DFT results

Task: estimate the r2SCAN result for the (001) surface of Ta2W (I4/mmm) (19.5 Å film).
Answer: WF 4.00 eV

Task: estimate the r2SCAN result for Ga-site Zn (Zn_Ga) (3-fold site) in BaMg2Ga6 (Immm, #71) (1 out of 24).
Answer: electronic density of states near the Fermi level (within about 0.4 eV) 0.308 states/eV per atom

Q: What does r2SCAN give for LaAgO (P4/nmm, #129)?
A: The formation energy from the elements is -2.12 eV/atom.

Task: estimate the PBEsol result for Fe-site Pt (Pt_Fe) in YFe2SiP (I4mm, #107) (1 out of 10).
Answer: substitution energy -0.33 eV

Task: estimate the HSE06 result for K2S2O5(010) (P21/m, #11) (12.3 Å thick).
Answer: electron affinity 1.82 eV

Task: estimate the HSE06 result for MgAuZn2 (I-4m2, #119).
Answer: electronic density of states near the Fermi level (within about 0.2 eV) 0.207 states/eV per atom and average Fermi velocity 12.39 10⁵ m/s

Q: What does LDA give for ScSiGeTaO8 (I-4m2, #119) (remark: doubtful: it includes the strain energy of another functional's geometry)?
A: The formation energy from the elements is -2.99 eV/atom.

Q: What does r2SCAN give for Bi-site Ag (Ag_Bi) (next to 1 Bi and 3 Pd) in PtPd3Bi8 (R-3, #148) (1 out of 16)?
A: The electronic density of states near the Fermi level (within about 0.4 eV) is 0.438 states/eV per atom.

Q: What does B3PW91 give for a neutral As vacancy (next to 4 Al) in InAl3P2As2 (P3m1) (32-atom cell) (remark: doubtful)?
A: The calculated widest DOS gap near the Fermi level E_F is 0.615 eV, the total spin magnetic moment of the cell is 0.500 μ_B and the largest single-site spin moment (m_max) is 0.044 μ_B.

Task: estimate the PET-OMat-S (machine-learned potential) result for CuAg4Al4 (I4/mmm, #139).
Answer: Θ_D (elastic) 248.1 K

Q: What does HSE06 give for CrZnSF5 (P1, #1)?
A: The calculated widest DOS gap near the Fermi level E_F is 2.939 eV, the calculated energy of the lowest unoccupied state relative to the highest occupied state is 2.939 eV and the largest single-site spin moment (m_max) is 2.572 μ_B.

Q: What does r2SCAN give for Ti2Pt2GaSb(110) (I-42d, #122) (10.7 Å thick)?
A: The average nearest-neighbor distance ⟨d_NN⟩ is 2.547 angstrom, the film thickness (nucleus to nucleus) is 9.174 angstrom and the shortest interatomic distance is 2.491 angstrom.

Q: What does HSE06+D3 give for a free-standing 2D crystal of vanadium trifluoride oxide (Cmc21, #36) (thickness of 2 layers)?
A: The energy of cleavage is 0.20 J/m^2.

Task: estimate the r2SCAN result for a neutral Co-on-Ti antisite in TiCrCo2 (P4/mmm) (32-atom cell) (remark: doubtful).
Answer: electronic density of states near the Fermi level (within about 0.4 eV) 0.462 states/eV per atom, electron spin polarization in an energy window around E_F 51.00 %, total spin magnetic moment of the cell 37.3 μ_B and largest single-site spin moment (m_max) 2.496 μ_B

Q: What does rVV10 give for TaSn2Se6 (C2/m, #12)?
A: The formation energy from the elements is -0.42 eV/atom.

Task: estimate the HSE12s result for ZrRuNiIn(110) (F-43m, #216) (4.5 Å thick).
Answer: WF 4.00 eV

Task: estimate the SevenNet-0 (machine-learned potential) result for Nb4AlC2P (P-6m2, #187).
Answer: G_VRH 62.03 GPa, VRH Young's modulus 165.5 GPa, C11 221.8 GPa, C12 106.9 GPa, C13 144.5 GPa and C33 301.4 GPa

Task: estimate the HSE06 result for a film, in (110) orientation, of Pd5Sn (≈9-Å-thick layer, film plane {111} in the underlying cubic frame, outermost Pd exchanged for Cu).
Answer: WF 4.58 eV

Q: What does PBEsol give for Cu-site Hf (Hf_Cu) in CsCl-type PdCu (Hf doping level: 6.25%) (remark: doubtful: the average over energy may be far from the value at the Fermi level itself, and can even change the other way)?
A: The electronic density of states near the Fermi level (within about 0.4 eV) is 0.521 states/eV per atom.

Task: estimate the optB86b-vdW result for GeAsSe (C2/m).
Answer: conduction-band effective mass 0.13 m₀

Task: estimate the HSE06 result for Ga-site B (B_Ga) (site 4 of 5) in Ga5Al3N8 (R3m, #160) (B doping level: 20%).
Answer: calculated widest DOS gap near the Fermi level E_F 3.545 eV and calculated energy of the lowest unoccupied state relative to the highest occupied state 3.545 eV

Q: What does PBEsol give for Ti6Ta2Mo(0001) (P-3, #147) (11.2 Å thick) (remark: doubtful: the cells may differ in a second way, such as a distortion that only some of them made, so their differences needn't come from the stated change)?
A: The electronic density of states near the Fermi level (within about 0.2 eV) is 1.610 states/eV per atom.

Task: estimate the r2SCAN result for a neutral Zn vacancy defect (v_Zn) (site 4 of 4) in Zn7Se6Te (Imm2, #44) (28-atom simulation cell, with respect to the elemental phases).
Answer: ΔE_f 3.61 eV

Q: What does r2SCAN give for the (010) surface of Mg8Au3Bi2 (Cmmm) (21.9 Å film)?
A: The surface energy is 0.58 J/m^2.